Calculated properties

methylated amorphous SiO₂ with 2.8 Si-CH₃/nm² and 1.4 OH/nm² (model of SiOCH), (2,4-dimethylpentadienyl)(ethylcyclopentadienyl)ruthenium adsorbed on a full inhibitor layer of acetic acid (bound by AcOH + OH* → C2H3O2* + H2O; 0.7 per nm²), 1.45 nm² cell
functional: optB88-vdW//r2SCAN+rVV10
remark: not checked against measurements; one patch of a glass that a learned potential made; the slab may have a lower form
adsorption energy for molecular (undissociated) adsorption, negative if favourable: -0.90 eV

clean Ru(0001) surface, dichlorobis(cyclopentadienyl)hafnium adsorbed, 1.01 nm² cell
functional: r2SCAN+rVV10
adsorption energy for molecular (undissociated) adsorption, negative if favourable: -2.12 eV

clean W(110) surface, (diisopropylamino)silane adsorbed on a full inhibitor layer of aniline (bound by aniline → C6H6N* + ½ H2; 2.0 per nm²), 1.48 nm² cell
functional: r2SCAN+rVV10
remark: not checked against measurements
adsorption energy for molecular (undissociated) adsorption, negative if favourable: -3.71 eV

a-Si₃N₄ with an areal density of 4.3 per nm² for NH₂ and 4.3 per nm² for NH, tetrakis(dimethylamido)hafnium adsorbed on a full inhibitor layer of methanesulfonic acid (bound by MeSO3H + NH2* → CH3SO3* + NH3; 3.4 per nm²), 1.16 nm² cell
functional: rev-vdW-DF2//r2SCAN+rVV10
remark: not checked against measurements; one patch of a glass that a learned potential made; the slab has a lower form
adsorption energy for molecular (undissociated) adsorption, negative if favourable: -0.70 eV

clean Cu(111) surface, H2O adsorbed on a full inhibitor layer of benzotriazole (bound by benzotriazole → C6H4N3* + ½ H2; 4.7 per nm²), 1.48 nm² cell
functional: RPBE//r2SCAN+rVV10
remark: r2SCAN+rVV10 missed its lab check on layers' densities and losses; includes a rearrangement of the surface
adsorption energy for molecular (undissociated) adsorption, negative if favourable: 0.25 eV

TiN(100) (clean surface), MoO2Cl2 adsorbed on a full inhibitor layer of bis(dimethylamino)dimethylsilane (bound by SiMe2(NMe2)2 → SiC4H12N* + C2H6N*; 1.1 per nm²), 1.78 nm² cell
functional: r2SCAN+rVV10
remark: not checked against measurements
adsorption energy for molecular (undissociated) adsorption, negative if favourable: -4.08 eV

amorphous HfO2 with 6.7 OH per nm², ethanol adsorbed, 1.19 nm² cell
functional: ωB97M-V//r2SCAN+rVV10
remark: not checked against measurements; one patch of a glass that a learned potential made
adsorption energy for molecular (undissociated) adsorption, negative if favourable: -1.21 eV

amorphous Al₂O₃ with 7.2×10¹⁴ OH/cm², tricarbonyl(trimethylenemethane)ruthenium adsorbed on a full inhibitor layer of acetylacetone (enol) (bound by Hacac + OH* → C5H7O2* + H2O; 3.6 per nm²), 1.11 nm² cell
functional: rev-vdW-DF2//r2SCAN+rVV10
remark: not checked against measurements; one patch of a glass that a learned potential made; the slab has a lower form
adsorption energy for molecular (undissociated) adsorption, negative if favourable: -0.50 eV

bare Mo(110), MoCl5 adsorbed on a full inhibitor layer of acetylacetone (enol) (bound by Hacac → C5H7O2* + ½ H2; 3.3 per nm²), 1.54 nm² cell
functional: r2SCAN+rVV10
remark: not checked against measurements; the adsorbed precursor is ionized, so this holds only at about one per cell
adsorption energy for molecular (undissociated) adsorption, negative if favourable: -1.92 eV

amorphous TiO₂ with 4.1×10¹⁴ OH/cm², MoCl5 adsorbed on a full inhibitor layer of butanethiol (bound by BuSH + OH* → C4H9S* + H2O; 2.7 per nm²), 1.46 nm² cell
functional: HSE06-D3(BJ)//r2SCAN+rVV10
remark: not checked against measurements; one patch of a glass that a learned potential made
adsorption energy for molecular (undissociated) adsorption, negative if favourable: -1.83 eV